Simulation summary

We ran r²SCAN on triclinic Ba2(SeO3)(SeO4) in P-1 and found that its volume per atom is 17.5 Å^3/atom.

When tetragonal Li2CaTiO4 in I-42m is calculated with r²SCAN, the volume per atom is 11.1 Å^3/atom.

We ran r²SCAN on rhombohedral Gd3O4F in R-3m and found that its volume per atom is 14.0 Å^3/atom.

We ran r²SCAN on tetragonal CsAgF2 in P4/mmm and found that its volume per atom is 24.7 Å^3/atom.

When triclinic manganese(II) chloride in P-1 is calculated with r2SCAN+U, the volume per atom is 22.9 Å^3/atom.

We ran r²SCAN on tetragonal Pb3Tc4O12 in P4/mmm and found that its volume per atom is 12.8 Å^3/atom.

We ran r2SCAN+D4 on triclinic PBrCl2 in P-1 and found that its volume per atom is 29.8 Å^3/atom.

We ran r²SCAN on monoclinic ScOsO4 in P2/c and found that its volume per atom is 11.4 Å^3/atom.

We ran r²SCAN on monoclinic WON in P21/c (no spin) and found that its volume per atom is 10.1 Å^3/atom.

We ran r²SCAN on trigonal GdZrTc4 in P-3m1 and found that its volume per atom is 17.7 Å^3/atom.

We ran PBE on monoclinic Nd2SiO4S in P2/c and found that its volume per atom is 15.9 Å^3/atom.

When rhombohedral ordered SmMg1.5Zn0.5 in R-3m is calculated with r²SCAN, the volume per atom is 24.4 Å^3/atom.

We ran r2SCANh on CsNaCu6S4 in P1 and found that its volume per atom is 18.1 Å^3/atom.

When tetragonal NaNi4P3 in P4/mmm is calculated with r²SCAN, the volume per atom is 12.8 Å^3/atom.

We ran r²SCAN on orthorhombic LuNi in Pnma and found that its volume per atom is 18.4 Å^3/atom.

When cubic ZnBe3Se4 in P-43m is calculated with r2SCAN+rVV10, the volume per atom is 18.4 Å^3/atom.